DFT results

formula	space group	case	method	remark	displacement d_max of the most displaced host atom [Å]
monoclinic Al2ScB3N6	Cm	neutral B interstitial, periodic cell with 36 atoms	r2SCAN	-	1.391
trigonal ordered Cd0.75Zn0.25S0.125Se0.875	P3m1	neutral S interstitial, periodic cell with 48 atoms	r2SCAN	-	1.060
rhombohedral Y8GeSe3S3	R-3m	neutral S interstitial, periodic cell with 30 atoms	r2SCAN	-	0.043
tetragonal ordered BaAg2Sn1.5Ge0.5	P-4m2	neutral Ge interstitial, periodic cell with 30 atoms	PBEsol	-	1.298
W2CrS4Se2	P3m1	neutral Cr interstitial, 36-atom cell	r2SCAN+rVV10	-	0.134
orthorhombic ScZnGaAl intermetallic	Pmmm	neutral interstitial C atom, periodic cell with 32 atoms	r2SCAN	-	0.098
cubic CrAl7 intermetallic	Fm-3m	neutral interstitial N atom, periodic cell with 32 atoms	PBEsol	-	0.179
triclinic Ga5InP3Sb3	P1	neutral In interstitial, periodic cell with 24 atoms	r2SCAN	-	2.620
NiAlS2	I-42d	neutral Li interstitial, 32-atom cell	r2SCAN	-	2.582
trigonal MgZr6Bi2 intermetallic	P31m	neutral Mg interstitial, periodic cell with 27 atoms	r2SCAN	-	1.342
trigonal CsGeO6I	P312	neutral interstitial H atom, periodic cell with 27 atoms	r2SCAN	-	0.436
orthorhombic tin germanide (SnGe2)	Pmm2	neutral interstitial F atom, periodic cell with 24 atoms	r2SCAN	-	0.131
trigonal barium scandium tungsten oxide (Ba3Sc2WO9)	P-3m1	neutral O vacancy (next to 1 W), periodic cell with 30 atoms	r2SCAN	-	0.198
trigonal Pt7Cu2 intermetallic	P-31m	neutral interstitial B atom, periodic cell with 27 atoms	r2SCAN	-	0.097
trigonal Hg2Cd4Se5Te	P3m1	neutral interstitial H atom, periodic cell with 48 atoms	r2SCAN	-	1.126
Au2Ag	I41/amd	neutral Au interstitial, 24-atom cell	r2SCAN	-	1.092
hexagonal tantalum niobium tungsten sulfide (Ta2NbWS8)	P-6m2	neutral interstitial H atom, periodic cell with 36 atoms	r2SCAN+D3(BJ)	-	0.047
triclinic Pt5Cu6 intermetallic	P1	neutral interstitial B atom, periodic cell with 33 atoms	r2SCAN	-	0.156
tetragonal mercury tin arsenide (HgSnAs2)	I-42d	neutral interstitial He atom, periodic cell with 32 atoms	r2SCAN	-	0.158
tetragonal mercury chromite	I4_1/amd	neutral interstitial H atom, periodic cell with 28 atoms	r2SCAN	-	0.879
orthorhombic yttrium scandium nitride (Y2ScN3)	Cmc2_1	neutral interstitial Cu atom, periodic cell with 36 atoms	r2SCAN	-	0.260
tetragonal calcium platinum silicide (CaPt4Si2)	P4_2/mnm	neutral Si interstitial, periodic cell with 28 atoms	r2SCAN	-	0.812
Ge5Si	C2	neutral Cu interstitial, 48-atom cell	r2SCAN	-	0.324
tetragonal LaMn4Al8 intermetallic	I4/mmm	neutral La interstitial, periodic cell with 26 atoms	PBEsol	not the ground state	1.199
tetragonal Sc5Ni2Bi intermetallic	I4/mcm	neutral Sc interstitial, periodic cell with 32 atoms	r2SCAN	-	0.547
tetragonal Ge2C	I4_1/amd	neutral Ge interstitial, periodic cell with 30 atoms	r2SCAN	-	2.108
scheelite-type barium tungstate	I4_1/a	neutral O interstitial, periodic cell with 24 atoms	r2SCAN	-	0.803
Ba2IrCuO6	I4/m	neutral H interstitial, 30-atom cell	r2SCAN	not the ground state	0.325
orthorhombic Ba4Au3Zn intermetallic	Pmm2	neutral Zn vacancy, periodic cell with 32 atoms	r2SCAN	-	0.261
tetragonal magnesium scandium indium nitride (MgSc2InN)	P4/mmm	neutral interstitial H atom, periodic cell with 30 atoms	r2SCAN	-	0.116
half-Heusler NiMnSb	F-43m	neutral Sb interstitial, 24-atom cell	PBEsol	-	2.391
Ni2Cu3Al3	P-62m	neutral C interstitial, 24-atom cell	r2SCAN	-	0.118